DFT results

Crystal  Space group  Case  Theory  Remark  Result
cadmium magnesium oxide CdMgO2  P63/mmc, #194  -  HSE06  -  computed E_gap 0.62 eV
magnesium zinc cadmium telluride MgZnCd5Te7  Cm, #8  -  r²SCAN  -  atomic volume 34.0 Å^3/atom
In3PSb2  P3m1  -  LDA  -  atomic volume 30.7 Å^3/atom
FeAsTe  P21/c  -3% uniaxial strain along [010]  r²SCAN  -  softest optical mode frequency at q = 0 (negative if unstable) 104.2 cm-1
tantalum silicide TaSi2  Cmcm, #63  -  SG4  -  DOS within ~0.2 eV of EF 0.430 states/eV per atom
barium calcium hafnium oxide Ba4Ca2HfO8  I4/mmm, #139  -  LDA  doubtful: the cell and its end members may not have kept one structure  Ba6HfO8–Ca6HfO8 mixing energy (Fm-3m endmembers as reference) 126.3 meV atom⁻¹
Al8P7As  F-43m, #216  keeping the Ga8P7As lattice  HISS  -  computed min. direct gap 2.411 eV
ilmenite-type ZnSiO3  R-3, #148  -  optB88-vdW  -  computed min. direct gap 4.219 eV